Calculated properties

Within r2SCAN, a Ga dangling bond with three N back-bonds plus an added S atom near the interface between Si3N4 and the polar faces of GaN (at a depth of 0.6 Å in GaN, measured from interface 1 between its Ga face (0001) and Si3N4) (remark: one site in one model; shallow levels aren't counted; a lower structure may be missing; the passivant also bonds to other atoms; its rebonding leaves an atom further out short of a bond) is found to have a stable charge state at the VBM of GaN of 2 e and a lowest-energy charge state with the Fermi level at the GaN CBM of -1 e.

Within HISS, an N vacancy near the interface of Al2SiO5 on GaN(0001) (1.5 Å into the GaN from interface 1, the Ga face, (0001), of GaN against Al2SiO5) (remark: one site in one model; shallow levels aren't counted; the defect moves or rebonds away from this site; includes a wider rearrangement of the stack) is found to have a stable charge state at the VBM of GaN of 3 e and a lowest-energy charge state with the Fermi level at the GaN CBM of -1 e.

a near-interface H_i at the GaN(0001)/HfO2 interface (4.6 Å into amorphous HfO2 from interface 2, N face (000-1) of GaN against HfO2, bonded to 1 O at charge +1 and to 3 Hf at charge -1) was studied in TASK (remark: one site in one model; shallow levels aren't counted), where its stable charge state at the VBM of GaN equals 1 e and its lowest-energy charge state with the Fermi level at the GaN CBM equals -1 e.

Within TASK, the N-decorated V_O near the interface between Al2O3 and GaN(0001) (1.1 Å deep in a-Al2O3 on N-face GaN (000-1), interface 2) (remark: one site in one model; shallow levels aren't counted) is found to have a stable charge state at the VBM of GaN of 0.00 e and a lowest-energy charge state with the Fermi level at the GaN CBM of -1 e.